Y₆GaTe₅ (C2/m, no. 12) was studied in mBEEF, where its DOS near EF (about ±0.4 eV) equals 0.420 states/eV per atom.
Within r2SCAN+SOC, Au5Ag2 (C2/c) is found to have a DOS near EF (about ±0.4 eV) of 0.272 states/eV per atom.
Within PBEsol, Y₂Au₄ZnGa₃ (P4̄m2, no. 115) is found to have a DOS near EF (about ±0.4 eV) of 0.483 states/eV per atom.
NiAu₂Zn₃ (P4/mmm, no. 123) was studied in r2SCAN, where its DOS near EF (about ±0.4 eV) equals 0.336 states/eV per atom.
A hafnium dopant on a zirconium site (HfZr) (site 2 of 3) in Zr₇TiN₈ (P4/mmm, no. 123) (1 in 14) was studied in OFR2, where its DOS near EF (about ±0.4 eV) equals 0.345 states/eV per atom.
An arsenic dopant on a sulfur site (AsS) (site 3 of 3) in TiPtS₃Te (P3m1, no. 156) (8.33% As) was studied in vdW-DF3-opt2, where its DOS near EF (about ±0.4 eV) equals 0.496 states/eV per atom.
A neutral vacant rhodium site (VRh) in LaRhSi₃ (I4mm, no. 107) (25-atom cell) was studied in r2SCAN, where its DOS near EF (about ±0.4 eV) equals 0.335 states/eV per atom.
A neutral vacant copper site (VCu) in BaYCuNiO₅ (P4mm, no. 99) (36-atom cell) was studied in PBEsol, where its DOS near EF (about ±0.4 eV) equals 0.384 states/eV per atom, its spin polarization near the Fermi level equals 0.41 %, its net μ_spin per cell equals 0.148 μB and its highest spin moment of any atom equals 0.173 μB.
Within optB86b-vdW, a neutral Ta vacancy in Ta2CrFe (Fm-3m) (32-atom cell) is found to have a DOS near EF (about ±0.4 eV) of 0.862 states/eV per atom and a highest spin moment of any atom of 0.001 μB.
A germanium dopant on an indium site (GeIn) (next to 2 In and 10 Sr) in Sr₇In₃O₂ (P2/m, no. 10) (1 in 6) was studied in MS-B86bl, where its DOS near EF (about ±0.4 eV) equals 0.351 states/eV per atom.
Sr₃Au₂In₇ (C2/m, no. 12) was studied in HSE06, where its DOS near EF (about ±0.4 eV) equals 0.358 states/eV per atom.
A neutral vacant gallium site (VGa) (site 2 of 2) in InGa₃N₂As₂ (Cmm2, no. 35) (32-atom cell) was studied in r2SCAN, where its DOS near EF (about ±0.4 eV) equals 0.175 states/eV per atom.
Within BEEF-vdW, a zinc dopant on an indium site (ZnIn) (site 2 of 2) in Sc₉In₃N₂ (P3̄m1, no. 164) (1 in 6) is found to have a DOS near EF (about ±0.4 eV) of 0.806 states/eV per atom.
Within r2SCAN, MoWPt₂Pd₂ (Pmm2, no. 25) is found to have a DOS near EF (about ±0.4 eV) of 0.551 states/eV per atom.
Sc₄SiTe₃ (I4/mmm, no. 139) was studied in PBEsol, where its DOS near EF (about ±0.4 eV) equals 0.447 states/eV per atom.
Within WC, V substituting for Si (site 1 of 3) in Fe11Si5 (Pm-3m) (20% V) is found to have a DOS near EF (about ±0.4 eV) of 0.783 states/eV per atom, a spin polarization near the Fermi level of 35.89 %, a net μ_spin per cell of 13.03 μB and a highest spin moment of any atom of 2.480 μB.
A cadmium dopant on an aluminum site (CdAl) in β1-Cu₃Al (Fm3̄m, no. 225) (12.5% Cd) was studied in r2SCAN+rVV10+SOC, where its DOS near EF (about ±0.4 eV) equals 0.261 states/eV per atom.
Within r2SCAN+SOC, a tellurium dopant on a phosphorus site (TeP) in Ca₅SbP₂ (Fmmm, no. 69) (1 in 8) is found to have a DOS near EF (about ±0.4 eV) of 0.274 states/eV per atom.
BiGaSnTe (R3m, no. 160) was studied in LDA, where its DOS near EF (about ±0.4 eV) equals 0.137 states/eV per atom.
Within v2-sregTM, a lead dopant on an aluminum site (PbAl) (next to 8 Al and 4 W) in W₂RuAl₅ (P4/mmm, no. 123) (1 in 20) is found to have a DOS near EF (about ±0.4 eV) of 0.606 states/eV per atom.
Si substituting for Ge (next to 1 Ge, 3 Pd and 5 Zr) in Zr2PdGe2 (C2/m) (1 in 12) was studied in HSE06, where its DOS near EF (about ±0.4 eV) equals 0.350 states/eV per atom.
A thallium dopant on a tin site (TlSn) in SnGe₇ (C2/m, no. 12) (1 in 4) was studied in HSE06, where its DOS near EF (about ±0.4 eV) equals 0.118 states/eV per atom.
Within HSE12s, La₂Ir₄InGa₃ (P4̄m2, no. 115) is found to have a DOS near EF (about ±0.4 eV) of 0.368 states/eV per atom, a modulus of rigidity (Hill average) of 39.34 GPa, an E_VRH of 108.0 GPa, an elastic tensor component C11 of 200.0 GPa, an elastic tensor component C12 of 98.92 GPa and an elastic tensor component C13 of 116.0 GPa.
titanium triselenide (P2₁/m, no. 11) was studied in rev-vdW-DF2, where its DOS near EF (about ±0.4 eV) equals 0.257 states/eV per atom.
A neutral vacant chromium site (VCr) in Cr₃Co (Pm3̄n, no. 223) (32-atom cell) was studied in r2SCAN (remark: doubtful), where its DOS near EF (about ±0.4 eV) equals 0.985 states/eV per atom, its spin polarization near the Fermi level equals 0.46 %, its net μ_spin per cell equals 7.291 μB and its highest spin moment of any atom equals 2.525 μB.
Within AM05, Ca₂Pt₇CuP₃ (I4̄m2, no. 119) is found to have a DOS near EF (about ±0.4 eV) of 0.448 states/eV per atom.
Pt substituting for Al in B2 PdAl (Pm-3m) (3.7% Pt) was studied in SOGGA, where its DOS near EF (about ±0.4 eV) equals 0.334 states/eV per atom.
TaMo₃S₇Se (P3m1, no. 156) was studied in SCAN+rVV10, where its DOS near EF (about ±0.4 eV) equals 0.189 states/eV per atom.
A neutral U-on-Zn antisite in UNi4Zn (F-43m) (24-atom cell) was studied in PBEsol, where its DOS near EF (about ±0.4 eV) equals 1.416 states/eV per atom, its spin polarization near the Fermi level equals 22.15 %, its net μ_spin per cell equals 5.04 μB and its highest spin moment of any atom equals 1.469 μB.
A neutral native silver interstitial (Agᵢ) in Ag₄Al₃ (R3m, no. 160) (28-atom cell) was studied in LDA (remark: doubtful), where its DOS near EF (about ±0.4 eV) equals 0.255 states/eV per atom.
A tantalum dopant on an indium site (TaIn) (6-fold site) in Pt₂In₃ (P3̄m1, no. 164) (1 in 18) was studied in SCAN+rVV10, where its DOS near EF (about ±0.4 eV) equals 0.270 states/eV per atom.
A germanium dopant on an aluminum site (GeAl) (9-fold site) in Ti₆Rh₇Al₁₆ (Fm3̄m, no. 225) (1 in 16) was studied in HSE12, where its DOS near EF (about ±0.4 eV) equals 0.294 states/eV per atom.